Computed values

a Ge dangling bond (backed by three Si) with N in place of the Ge near the interface of SiO2 on relaxed Si0.75Ge0.25(001), 0.6 Å into the Si0.75Ge0.25 from interface 2 / r²SCAN (remark: one site in one model; shallow levels aren't counted) / stable charge across the gap of Si0.75Ge0.25: 0.00 e